{"compound": "HfNbIn", "space_group": "I4mm", "system": "(110) surface, 17.5 Å film", "method": "r²SCAN", "surface energy [J/m2]": 1.79}
{"compound": "La₂AgSi₃ (112̄0) surface", "space_group": "P6̄m2, No. 187", "system": "6.3 Å thick film", "method": "HSE06", "remark": "doubtful: it includes the strain energy of another functional's geometry", "surface energy [J/m2]": 1.09}
{"compound": "ZrRuRhGa (110) surface", "space_group": "F4̄3m, No. 216", "system": "11.0 Å thick film", "method": "GGA-PBEsol", "surface energy [J/m2]": 2.19}
{"compound": "Pt3Ni7", "space_group": "Pmm2", "system": "(110) surface, 6.3 Å film", "method": "EAM (force field)", "surface energy [J/m2]": 2.06}
{"compound": "beta-B₂O₃ (010) surface", "space_group": "Cmc2₁, No. 36", "system": "6.9 Å thick film", "method": "PET-OMAD-S (machine-learned potential)", "surface energy [J/m2]": 0.65, "observed": "B2O3 (phase not stated): mean surface energy 0.096 J/m² (solid)"}
{"compound": "MgCuP (001) surface", "space_group": "P4/nmm, No. 129", "system": "6.1 Å thick film", "method": "HSE06", "surface energy [J/m2]": 0.80}
{"compound": "SrMgSi (100) surface", "space_group": "Pnma, No. 62", "system": "11.6 Å thick film", "method": "LDA", "remark": "doubtful: it includes the strain energy of another functional's geometry", "surface energy [J/m2]": 1.17}
{"compound": "Ti₂NbRu₆Al₃ (101̄0) surface", "space_group": "P3̄m1, No. 164", "system": "11.1 Å thick film", "method": "optPBE-vdW", "remark": "doubtful: it includes the strain energy of another functional's geometry", "surface energy [J/m2]": 2.63}
{"compound": "AgIn2Sn2", "space_group": "I4mm", "system": "(110) surface, 11.5 Å film", "method": "GGA-PBEsol", "remark": "doubtful: the cells may differ in a second way, such as a distortion that only some of them made, so their differences needn't come from the stated change", "surface energy [J/m2]": 0.51}
{"compound": "Pd₄Cu₅ (010) surface", "space_group": "Immm, No. 71", "system": "8.0 Å thick film", "method": "GGA-PBEsol", "surface energy [J/m2]": 2.05}
{"compound": "MgIn₄Ga₄ (001) surface", "space_group": "I4/mmm, No. 139", "system": "4.7 Å thick film", "method": "GAM", "remark": "doubtful: it includes the strain energy of another functional's geometry", "surface energy [J/m2]": 0.54}
{"compound": "MgSO4", "space_group": "I-4", "system": "(100) surface, 13.1 Å film", "method": "PET-OMAD-S (machine-learned potential)", "surface energy [J/m2]": 0.41}
{"compound": "Zr₂TiVN₄ (112̄0) surface", "space_group": "R3m, No. 160", "system": "7.7 Å thick film", "method": "HSE06", "remark": "doubtful: it includes the strain energy of another functional's geometry", "surface energy [J/m2]": 2.38}
{"compound": "MnFe₄Co (112̄0) surface", "space_group": "P3m1, No. 156", "system": "3.6 Å thick film", "method": "MEAM (force field)", "surface energy [J/m2]": 2.23}
{"compound": "Li₄ZnN₂ (112̄0) surface", "space_group": "R3̄m, No. 166", "system": "5.4 Å thick film", "method": "PET-OMAD-S+D3(BJ) (machine-learned potential)", "surface energy [J/m2]": 1.36}
{"compound": "AgAlO₂ (110) surface", "space_group": "I4̄2d, No. 122", "system": "7.0 Å thick film", "method": "BLYP", "remark": "doubtful: it includes the strain energy of another functional's geometry", "surface energy [J/m2]": 1.05}
{"compound": "Ir₂Co₂NiAl₅ (110) surface", "space_group": "P2/m, No. 10", "system": "10.6 Å thick film", "method": "PET-OMat-S (machine-learned potential)", "surface energy [J/m2]": 2.37}
{"compound": "Ti₂Pt₃ (001) surface", "space_group": "Cmcm, No. 63", "system": "4.6 Å thick film", "method": "r²SCAN", "surface energy [J/m2]": 1.63}
{"compound": "NiCuTe (001) surface", "space_group": "P4/nmm, No. 129", "system": "11.5 Å thick film", "method": "r²SCAN", "surface energy [J/m2]": 0.45}
{"compound": "Mo₂Ru₅ (101̄1) surface", "space_group": "R3̄m, No. 166", "system": "9.3 Å thick film", "method": "optB88-vdW", "remark": "doubtful: it includes the strain energy of another functional's geometry", "surface energy [J/m2]": 2.79}
{"compound": "Zn₃S₂Se (101̄0) surface", "space_group": "P31m, No. 157", "system": "11.5 Å thick film", "method": "r²SCAN", "surface energy [J/m2]": 0.42}
{"compound": "K₂CdGeSe₄ (100) surface", "space_group": "I4̄2m, No. 121", "system": "11.9 Å thick film", "method": "r²SCAN", "surface energy [J/m2]": 0.25}
{"compound": "MoGe₂O₆ (001) surface", "space_group": "C2/c, No. 15", "system": "10.6 Å thick film", "method": "LDA", "remark": "doubtful: it includes the strain energy of another functional's geometry", "surface energy [J/m2]": 0.57}
{"compound": "Sc₂HfB₆ (101̄0) surface", "space_group": "P6/mmm, No. 191", "system": "18.8 Å thick film", "method": "r2SCAN+SOC", "remark": "doubtful: it includes the strain energy of another functional's geometry", "surface energy [J/m2]": 3.14}